According to CCSD(T)//ωB97X-D3(BJ), dissociative electron capture by gaseous SOCl2 to give SCl2⁻ and atomic oxygen (remark: not checked against measurements) has a thermodynamic threshold energy at 0 K of 2.31 eV.
According to ωB97M-V//ωB97X-D3(BJ), the gas-phase dissociative electron attachment e⁻ + SiMeCl2 → SiCl2 + CH3⁻ (remark: not checked against measurements) has a thermodynamic threshold energy at 0 K of 1.85 eV.
At the PBE0-D3(BJ)//ωB97X-D3(BJ) level, dissociative electron capture by gaseous AsFCl to give AsCl⁻ and atomic fluorine (remark: not checked against measurements) shows a thermodynamic threshold energy at 0 K of 3.03 eV.
According to CCSD(T)//ωB97X-D3(BJ), the gas-phase ion-pair formation e⁻ + AlH2(OEt) → AlH2⁻ + OEt⁺ (rearranged) + e⁻ (remark: not checked against measurements) has a thermodynamic threshold energy at 0 K of 10.21 eV.
According to PBE0-D3(BJ)//ωB97X-D3(BJ), the gas-phase dissociative ionization e⁻ + MoCp(allyl)(CO)2 → MoCp(allyl)(CO) + CO⁺ + 2 e⁻ (remark: not checked against measurements; a ground state's spin is unsure) has a thermodynamic threshold energy at 0 K of 16.23 eV.
At the PBE0-D3(BJ)//ωB97X-D3(BJ) level, electron-impact ion-pair formation from gas-phase CFBrI giving CBrI⁺ and F⁻ (remark: not checked against measurements) shows a thermodynamic threshold energy at 0 K of 9.48 eV.
At the PBE0-D3(BJ)//ωB97X-D3(BJ) level, the gas-phase dissociative electron attachment e⁻ + CrO2(OH)2 → CrO2(OH)⁻ + OH (remark: not checked against measurements; the double hybrid and the other functionals disagree) shows a thermodynamic threshold energy at 0 K of 0.60 eV.
At the PBE0-D3(BJ)//ωB97X-D3(BJ) level, the gas-phase ion-pair formation e⁻ + AlMe(nPr) → AlMe⁺ + nPr⁻ + e⁻ (remark: not checked against measurements) shows a thermodynamic threshold energy at 0 K of 9.56 eV.
At the B2GP-PLYP-D3(BJ)//ωB97X-D3(BJ) level, the gas-phase dissociative ionization e⁻ + AlMe → Al⁺ + CH3 + 2 e⁻ (remark: not checked against measurements) shows a thermodynamic threshold energy at 0 K of 8.85 eV.
According to r²SCAN-D4//ωB97X-D3(BJ), the gas-phase dissociative electron attachment e⁻ + InMe(OMe)2 → InMe(OMe) + OCH3⁻ (remark: not checked against measurements) has a thermodynamic threshold energy at 0 K of 1.41 eV.
At the ωB97M-V//ωB97X-D3(BJ) level, the gas-phase dissociative ionization e⁻ + ZnMe(iPr) → Zn(iPr) + CH3⁺ + 2 e⁻ (remark: not checked against measurements) shows a thermodynamic threshold energy at 0 K of 12.77 eV.
According to CCSD(T)//ωB97X-D3(BJ), dissociative electron ionisation of an isolated BF molecule into B⁺, neutral F and 2 outgoing electrons (remark: not checked against measurements) has a thermodynamic threshold energy at 0 K of 15.99 eV.